DFT results

optB88-vdW run on ordered Nb₀.₅Ta₀.₅Mo₂ (space group Cmm2) finished: calculated energy band gap = 0.00 eV
r2SCAN+SOC run on Ag₂Cs₃Cl₂Br₃ (space group I4/mmm), -1% axial strain in the [110] direction finished: V/N = 37.2 Å³ per atom
r2SCAN meta-GGA run on Zn₃TeS₂ (space group I2₁2₁2₁), +3% (001) biaxial strain finished: E(ε) − E(0) = 12.88 meV per atom, mean biaxial stress (tension positive) = 3.268 GPa
HSE12s run on AlRuMo₆ (space group Pm3̄) finished: calculated energy band gap = 0.00 eV
HSE06 hybrid DFT run on Ag₂LuLaO₂ (space group Imma) finished: calculated energy band gap = 0.00 eV
PET-OMAD-S (machine-learned potential) run on YLaCd₄ (space group F4̄3m) finished: V/N = 23.9 Å³ per atom
DFT-LDA run on Zn2SeTe (space group I-42d) finished: incompressibility = 63 GPa
r2SCAN meta-GGA run on Nb₅Zr₂ (space group R3̄m) finished: calculated energy band gap = 0.00 eV
HSE06 hybrid DFT run on RhNiCuAl3 (space group P4mm) (remark: without LO-TO splitting) finished: highest optical phonon frequency at Γ = 388 cm^-1
r2SCAN+D4 run on dimagnesium silicate (space group P3̄m1) finished: calculated minimum vertical band gap = 5.629 eV [observed: Mg2SiO4 (forsterite, Pnma): band gap 8.7 eV (300 K, normal-incidence specular reflectance)]
EAM (force field) run on CoCuPt8 (space group Cmmm) (remark: without LO-TO splitting) finished: highest optical phonon frequency at Γ = 226 cm^-1
DFT-LDA run on BiYO₂I₂ (space group P4mm), +1% (001) biaxial strain finished: V/N = 23.1 Å³ per atom
rVV10 run on SnZrSe₄ (space group C2/m) (remark: without LO-TO splitting) finished: highest optical phonon frequency at Γ = 228 cm^-1
r2SCAN meta-GGA run on GaAgSr₂ (space group Amm2) finished: electron-phonon coupling constant λ = 0.542, average distance an electron travels between collisions at room temperature = 4.537 nm
DFT (PBEsol) run on Ag₂BaSi₂ (space group I4/mmm), -2% (110) biaxial strain (remark: without LO-TO splitting) finished: highest optical phonon frequency at Γ = 372 cm^-1
r2SCAN+D3(BJ) run on HfPt4Se9Te (space group P3m1), +2.4% biaxial strain in the (0001) plane, other dimensions held finished: mean distance to the closest neighbouring atom = 2.580 Å, shortest Te nearest-neighbour distance = 2.881 Å, maximum distance from Te to its first-shell neighbors = 2.881 Å